Computed values

tetragonal calcium iron silicide (CaFe₂Si₂) (space group No. 139), +1% uniaxial strain along [100] / PBEsol / density of states within about 0.2 eV of the Fermi energy 0.848 states/eV per atom / electron spin polarization in an energy window around E_F -42.06 % / largest on-site spin moment 0.692 μB / E_strained − E_unstrained 0.876 meV per atom / uniaxial tensile stress (negative in compression) 1.646 GPa
Mg2Si (space group P4/nmm) / HSE12s / density of states within about 0.2 eV of the Fermi energy 0.231 states/eV per atom
AgSnF6 (space group P-1), +3% biaxial strain in the (001) plane, other dimensions held / PBEsol / density of states within about 0.2 eV of the Fermi energy 0.571 states/eV per atom / E_strained − E_unstrained 1.453 meV per atom / mean in-plane normal stress in the tension-positive convention 0.507 GPa
tetragonal Nb₃Co₄Cu intermetallic (space group No. 139), on the lattice of Nb3Ru4Cu / r2SCAN / density of states within about 0.2 eV of the Fermi energy 1.055 states/eV per atom / electron spin polarization in an energy window around E_F 19.45 % / largest on-site spin moment 1.571 μB
hexagonal calcium cobalt tin germanide (CaCo₃SnGe) (space group No. 187), on the lattice of CaRh3SnGe / r2SCAN / density of states within about 0.2 eV of the Fermi energy 0.634 states/eV per atom / largest on-site spin moment 1.569 μB
hexagonal molybdenum tantalum selenide (MoTaSe₄) (space group No. 187) / r2SCAN+D3(BJ) / density of states within about 0.2 eV of the Fermi energy 0.411 states/eV per atom
cubic MgZrPdGa intermetallic (space group No. 216) / MS2 / density of states within about 0.2 eV of the Fermi energy 0.394 states/eV per atom / mean Fermi speed 5.772 10⁵ m/s
rhombohedral IrAuCu₂ intermetallic (space group No. 160) / HISS / density of states within about 0.2 eV of the Fermi energy 0.439 states/eV per atom / mean Fermi speed 6.471 10⁵ m/s
TiNiP (space group P-6m2) / r2SCAN / density of states within about 0.2 eV of the Fermi energy 0.683 states/eV per atom / mean Fermi speed 3.103 10⁵ m/s / direction-averaged ω_p 3.965 eV / ω_p (basal plane) 3.798 eV / c-axis unscreened plasma energy 4.278 eV / direction-averaged ρλ 10.76 10⁻¹⁶ Ω m²
rhombohedral CuAl₄ intermetallic (space group No. 166), on the lattice of AgAl4 / r2SCAN / density of states within about 0.2 eV of the Fermi energy 0.384 states/eV per atom / direction-averaged ω_p 8.812 eV / ω_p (basal plane) 9.080 eV / c-axis unscreened plasma energy 8.251 eV / direction-averaged ρλ 7.929 10⁻¹⁶ Ω m² / basal-plane ρλ 7.416 10⁻¹⁶ Ω m²
tetragonal Hf₂NbBi intermetallic (space group No. 123), on the lattice of Hf2NbSb / r2SCAN / density of states within about 0.2 eV of the Fermi energy 0.562 states/eV per atom / mean Fermi speed 4.791 10⁵ m/s
A15 Nb₃Sn, +0.8% uniaxial strain along [001] / r2SCAN / density of states within about 0.2 eV of the Fermi energy 1.301 states/eV per atom / E_strained − E_unstrained -0.801 meV per atom / uniaxial tensile stress (negative in compression) 0.053 GPa
hexagonal BaNi₃Li₂ intermetallic (space group No. 191) / LAK / density of states within about 0.2 eV of the Fermi energy 0.479 states/eV per atom
V4Cr (space group R-3m), at 12 GPa / rev-vdW-DF2 / density of states within about 0.2 eV of the Fermi energy 1.308 states/eV per atom
LaScGa2 (space group P4/mmm) / LDA / density of states within about 0.2 eV of the Fermi energy 0.592 states/eV per atom / mean Fermi speed 3.674 10⁵ m/s
trigonal Hf₂ZrSe₂Te₄ (space group No. 156), +0.8% uniaxial strain along [11-20] / r2SCAN+D3(BJ) / density of states within about 0.2 eV of the Fermi energy 0.145 states/eV per atom / E_strained − E_unstrained 0.491 meV per atom / uniaxial tensile stress (negative in compression) 0.702 GPa